DFT results

atomic H adsorbed on α-cristobalite SiO2(101) with 4.9 single silanols per nm² (coverage 0.61 per nm²) was studied in ωB97M-V//r²SCAN+rVV10 (remark: the same calculation in r2SCAN+rVV10 missed its lab check), where its electronic adsorption energy ΔE_ads, exothermic negative equals 0.02 eV and its adsorption energy referenced to half a gas-phase H2 molecule equals 2.38 eV.